DFT results

| formula | system | theory | remark | result |
|---|---|---|---|---|
| TiN(111) covered by a complete O layer continuing the N sublattice, with H on one third of the O atoms | reaction CoCp(CO)2 → Co(C5H5)(CO)* + CO (CoCp(CO)2 = dicarbonyl(cyclopentadienyl)cobalt), 0.93 nm² cell | r2SCAN+rVV10 | a structure isn't fully relaxed | d<sub>TS</sub>(Co–O) of the bond formed in the reaction 2.09 Å; d<sub>TS</sub>(Co–C) of the bond cleaved in the reaction 2.41 Å; lower bound on the imaginary frequency of the transition state 106 cm^-1 |
| bare Ru(0001) | reaction [C2H5O]* + RuCp2 → C5H5* + [C2H5O]Ru(C5H5) (RuCp2 = bis(cyclopentadienyl)ruthenium) at a full inhibitor layer of ethanol (bound by EtOH → C2H5O* + ½ H2; 5.7 per nm²), 1.57 nm² cell | r2SCAN+rVV10 | not checked against measurements; a lower path may exist; from a constrained structure, not a true saddle | E<sub>TS</sub> − E<sub>IS</sub>, with the adsorbed state as initial state (IS) 3.55 eV |
| aminated (001) facet of monoclinic HfO<sub>2</sub> with bridge sites occupied by NH<sub>2</sub> at 3.8 groups/nm² and OH at 3.8 groups/nm² | reaction MoCl5 → MoCl4* + Cl*, 1.06 nm² cell, gas at 10 Pa | transition-state theory on rev-vdW-DF2//r2SCAN+rVV10 | this method missed its lab check on sticking probabilities; a higher saddle may lie on the way; an unconfirmed saddle; the adsorbed molecule has a nearly broken bond; the saddle may be that of another motion; the slab has a lower form; with estimated vibrations | log10 k<sub>fwd</sub> (k<sub>fwd</sub> in s⁻¹, adsorbed reactant) at 250 °C 12.1 |
| bare Cu(111) | reaction [C4H9S]* + Ru(tmm)(CO)3 → [C4H9S]Ru(tmm)(CO)2* + CO (Ru(tmm)(CO)3 = tricarbonyl(trimethylenemethane)ruthenium) at a full inhibitor layer of butanethiol (bound by BuSH → C4H9S* + ½ H2; 6.1 per nm²), 1.48 nm² cell, gas at 10 Pa | transition-state theory on optB88-vdW//r2SCAN+rVV10 | not checked against measurements; from a constrained structure, not a true saddle; with estimated vibrations | log10 k<sub>fwd</sub> (k<sub>fwd</sub> in s⁻¹, adsorbed reactant) at 250 °C -59.8 |
| a-SiO<sub>2</sub> slab with 4.1 surface OH per nm² | reaction O-[C3H9Si]* + Co(iPr-amd)2 → O-Co(iPr-amd)* + [C3H9Si]iPr-amd (Co(iPr-amd)2 = bis(N,N'-diisopropylacetamidinato)cobalt) at a full inhibitor layer of (dimethylamino)trimethylsilane (bound by SiMe3(NMe2) + H* → SiC3H9* + C2H7N; 2.8 per nm²), 1.45 nm² cell, gas at 10 Pa | transition-state theory on ωB97M-V//r2SCAN+rVV10 | not checked against measurements; a higher saddle may lie on the way; from a constrained structure, not a true saddle; one patch of a glass that a learned potential made; the slab has a lower form; with estimated vibrations | log10 k<sub>fwd</sub> (k<sub>fwd</sub> in s⁻¹, adsorbed reactant) at 250 °C -16.1 |
| amorphous Si3N4 with 4.3 NH2 and 4.3 NH per nm² | reaction N-H* + HfCl4 → N-HfCl3* + HCl at a full inhibitor layer of phenol (bound by phenol → C6H5O* + H*; 1.7 per nm²), less one molecule per cell,, 1.16 nm² cell | r2SCAN+rVV10 | not checked against measurements; its edge-sharing tetrahedra may be unusually reactive; one patch of a glass that a learned potential made; the slab has a lower form | transition-state energy relative to the separated reactants -1.65 eV; E<sub>TS</sub> − E<sub>IS</sub>, with the adsorbed state as initial state (IS) 0.35 eV; increase in TS energy caused by the inhibitor, relative to the uninhibited surface, each at its best site -0.36 eV; reaction energy including product desorption, relative to the separated reactants -0.81 eV |
| bare C54-TiSi2(001) | reaction Hf(NMe2)4 → C8H23HfN4* + H* (by C-H scission; Hf(NMe2)4 = tetrakis(dimethylamido)hafnium) at a full inhibitor layer of (dimethylamino)trimethylsilane (bound by SiMe3(NMe2) → SiC3H9* + C2H6N*; 1.3 per nm²), 1.57 nm² cell, gas at 10 Pa | transition-state theory on optB88-vdW//r2SCAN+rVV10 | not checked against measurements; assumes that the H is carried off; the slab has a lower form; with estimated vibrations | log₁₀ of the net reaction rate per surface site (s⁻¹) at 150 °C, side reactions ignored -8.3; log₁₀ of the net reaction rate per surface site (s⁻¹) at 250 °C, side reactions ignored -8.1; log₁₀ of the net reaction rate per surface site (s⁻¹) at 350 °C, side reactions ignored -7.9 |
| rutile SnO<sub>2</sub>(110) bearing 4.7 on-top (terminal) OH and 4.7 bridging OH per square nanometre | reaction O-H* + RuO4 → O-RuO3(OH)*, 1.29 nm² cell, gas at 10 Pa | transition-state theory on rev-vdW-DF2//r2SCAN+rVV10 | this method missed its lab check on sticking probabilities; sensitive to the slab's thickness | Arrhenius activation energy E<sub>a</sub> with the adsorbed state as initial state, T = 250 °C 1.06 eV; log10 k<sub>fwd</sub> (k<sub>fwd</sub> in s⁻¹, adsorbed reactant) at 250 °C 0.8; log10 of the site-normalized forward reaction rate in s⁻¹ at 250 °C, treating the reaction as irreversible -8.1 |